Computed values

At the r2SCAN molecular dynamics level, the tellurium recoil atom in Sb₂Te₃ (tetradymite, CN = 3 (Sb), 140-atom cell, T = 0 K, r2SCAN+rVV10 cell parameters, knock-on direction ≈3° off [112̄0] and 42° off the line to a bonded neighbour, straight path missing the Te atom 4.3 Å ahead by 0.2 Å, E_PKA = 8.29 eV, single trajectory) shows a time to peak potential energy of 218.4 fs, a PKA displacement at the potential energy maximum of 2.80 Å, a minimum Sb–Sb distance reached in the cell of 3.65 Å, a d_min(Sb–Te) reached in the cell of 2.39 Å and a minimum Te–Te distance reached in the cell of 2.44 Å.